DFT results

CsFeMo2O8 [P-3, no. 147], neutral missing Mo atom, 36 atoms/cell; r2SCAN (remark: not the ground state); net magnetic moment of the simulation cell (spin only) 15 Bohr magnetons; largest local magnetic moment (spin contribution) 4.032 Bohr magnetons
ScPd2Ni [P4/mmm, no. 123], Cu substitutional on Ni, with 12.5% copper; HSE12s (remark: doubtful); net magnetic moment of the simulation cell (spin only) 2.958 Bohr magnetons
Sc4InGaN6 [Pmm2, no. 25], neutral missing Sc atom (site 4 of 4), 24 atoms/cell; MS1 (remark: doubtful: the moment doesn't fit the electron count, so bands are partly filled on this k-mesh); net magnetic moment of the simulation cell (spin only) 2.751 Bohr magnetons; largest local magnetic moment (spin contribution) 0.426 Bohr magnetons
YGaAl6N8 [P-42m, no. 111], neutral interstitial Cu atom, 32 atoms/cell; LDA (remark: doubtful); net magnetic moment of the simulation cell (spin only) 0.001 Bohr magnetons; largest local magnetic moment (spin contribution) 0.000 Bohr magnetons